Simulation summary

When stannite Cu2ZnGeSe4 (ε_biax = -1% in the (001) plane) is calculated with DFT (r2SCAN) (remark: without LO-TO splitting), the highest-frequency Γ mode without LO–TO splitting is 268 1/cm.